Calculated properties

Q: What does r2SCAN+rVV10//rev-vdW-DF2 give for *CH3CH2OH → *CH2CH2OH + *H on PF3*-precovered Mo(110), 3.6 PF3* nm⁻² (supercell area of 1.12 nm²) (remark: not checked against measurements)?
A: The ΔE_rxn (species adsorbed separately) is -0.72 eV.

Q: What does r2SCAN+rVV10 give for the etch step H(g) → H (on its neighbour Si), with the surface's Ge-Si parted (the first reaction of H• near the Ge-Si dimer bond of (*Si)2(*SiCl)GeCl) on Si0.5Ge0.5(100)-(2×1), with one Cl on each dimer atom (near the site: one Si atom starts bonded to Cl at 2.04, Ge at 2.38, Ge at 2.39, Ge at 2.46 Å, 1.22 nm² cell) (remark: not checked against measurements; its electronic state is in doubt; one random arrangement of the alloy)?
A: The reaction energy from the separated reactants to the product is -1.14 eV.

Task: estimate the RPBE//rev-vdW-DF2 result for the reaction Hf(NH2)I3* → Hf(NH2)I2* + I* on Hf/N-terminated HfN(100) (remark: this method puts whole depositions too far uphill).
Answer: ΔE_rxn (species adsorbed separately) 0.30 eV

Q: What does r2SCAN+rVV10//rev-vdW-DF2 give for the reaction Si(CH3)3(OCH(CH2N(CH3)2)(CH3))* → dmap* + Si(CH3)3* on Cu(111) (dmap: 1-dimethylamino-2-propoxide) (remark: not checked against measurements)?
A: The ΔE_rxn (species adsorbed separately) is 0.01 eV.